3C-silicon carbide, vacancy-boron pair (V_Si–B_Si), 3C polytype, charge -1, spin 1, about Cs symmetry, nucleus: Si with 4 C at 1.85 to 1.90 Å, 3.72 Å from the atom with the most spin, mean of 4 alike by r2SCAN on HSE06 geometries (remark: the ground state is unsure; may be spin-contaminated; the isotropic part lacks core polarization) -> isotropic ²⁹Si hyperfine parameter A_iso 14.7 MHz, ²⁹Si anisotropic HFCC A_aniso (A∥ = A_iso + 2A_aniso) 0.30 MHz
gaseous IrCp(C2Me2), name: (2-butyne)(cyclopentadienyl)iridium by binary-encounter-Bethe (BEB) theory on G0W0 levels//ωB97X-D3(BJ) (remark: not checked against measurements) -> maximum total electron ionization cross section σ_max 31.5 Å², E(σ_max) for electron-impact ionization 69 eV
hydroxylated monoclinic HfO2(-111) with terminal and bridging OH densities of 2.3 and 2.3 nm⁻² respectively, band of the torsion of OH bonded to Hf (mixed with the motion of the slab's own bonds; one mode per cell) at the reacting site before the step O-H* + Si2Cl6 → O-Si(SiCl3)Cl2* + HCl (SiCl3 = trichlorosilyl), 1.3 nm² surface cell by r2SCAN+rVV10 (remark: less sure, as it couples to atoms that were held) -> fraction of the band's vibrational character from the assigned motion 63 %
the reaction Rh(EtCp)(cod)* + O* → Rh(cod)* + cyclo[C(CH2CH3)(O)CHCHCHCH]* on Rh(111) precovered with 7.6 O per nm², 1.57 nm² cell, cod: 1,5-cyclooctadiene by RPBE//rev-vdW-DF2 (remark: includes a transfer of charge that depends on the cell, and is probably overstated; the layer has a lower arrangement that the search missed; the barrier may be too high, as the path starts above the reactants' lowest state; the layer rearranges into a higher form than its reference, and a lower one may exist; the search may have missed a lower arrangement of the layer; the barrier may be too low, as DFT didn't follow the whole path; a lower path may have been missed; DFT didn't follow the whole path) -> ΔE‡ from the separately adsorbed reactants 2.32 eV
(001)-oriented Si0.75Ge0.25 (2×1 surface, H-capped apart from the active site), band of the Si-Si stretch of SiH3 bonded to Si (mixed with the motion of the slab's own bonds; 2 modes per cell) at the reacting site after the step Si2H6(g) → SiH3* + SiH3* (at the two atoms of one dimer (bare Si and bare Si)), 2.4 nm² surface cell by rev-vdW-DF2 (remark: the product may have lower forms) -> mean bond distance of the stretching bonds 2.345 Å
AuAl2 (purple plague) (Fm-3m, no. 225), vacancy-mediated migration of ruthenium, Al-site substitutional–vacancy pair, vacancy also on the Al site by PBEsol on r2SCAN geometries (remark: the same calculation in r2SCAN missed its lab check; an upper bound) -> extrinsic diffusion activation energy (fixed vacancy concentration) 0.71 eV
α-cristobalite SiO2(101) slab with 4.9 single Si–OH groups per square nanometer of surface, reaction Ga-O-H* + InMe3 → Ga-O-InMe2* + CH4 (next cycle's ligand exchange; following O-H* + GaMe3 → O-GaMe2* + CH4 and then O-GaMe2* + H2O → O-GaMe(OH)* + CH4 and then O-GaMe(OH)* + H2O → O-Ga(OH)2* + CH4; the grafted Ga is bonded to one O and one OH of the surface), cell area 1.63 nm² by transition-state theory on RPBE//r2SCAN+rVV10 (remark: r2SCAN+rVV10 missed its lab check on barriers; the reference surface relaxed to a lower form; the starting fragment isn't quite the equation's) -> decadic logarithm of the rate of passage over the barrier (s⁻¹ per empty site) starting from gas at 1 Torr and 400 °C -1.9, log10 k for the surface reaction of the adsorbed reactant (k in s⁻¹, 100 °C) 7.7
(0001) face of bare cobalt, ordered monolayer of the sulfonic acid C6H6O3S (R-SO3H → RSO3* + ½ H2, R = phenyl), areal density 4.76 nm⁻², 2-molecule supercell by optB88-vdW on rev-vdW-DF2 geometries (remark: not checked against measurements) -> reaction energy per molecule relative to the uncoated surface and gas-phase molecules (negative = favorable) -1.88 eV
first intermediate in the aqueous cleavage of the Si-O bond of Si(C6H5)(OH)2-OSiH3 (a cluster model of a low-k film or a silane's monolayer) by water (helped by H3PO4), 3 further explicit waters, etchant at 1 mol/L, associative path; at this point: adduct by ωB97M-V/SMD//B3LYP-D4 -> Wiberg bond index of the Si–O bond to the leaving group 0.58, IAO atomic charge at the Si centre 1.77 e, intrinsic atomic orbital (IAO) charge of the departing oxygen -0.99 e
gas-phase dissociative ionization e⁻ + TeH(NEt2) → Te(NEt2) + H⁺ + 2 e⁻ by ωB97M-V//ωB97X-D3(BJ) (remark: not checked against measurements) -> E_th (thermochemical, 0 K) 15.94 eV
WSi2 (tungsten disilicide) (I4/mmm, no. 139), silicon-site germanium (Ge_Si) by PBEsol on r2SCAN geometries (remark: not checked against measurements; may not be converged with the cell's size) -> Ge impurity formation energy, referenced to bulk Ge and bulk Si 0.76 eV
In-Ga-O in the amorphous phase (In:Ga at. ratio 3:1), In atom (bonded to 6 O at 2.09 to 2.23 Å), defect-free, melt-quenched sample 5 by LAK on r2SCAN geometries (remark: such values missed their lab check, which had only other elements; a learned potential made the glass) -> ¹¹⁵In quadrupolar coupling constant C_Q 155 MHz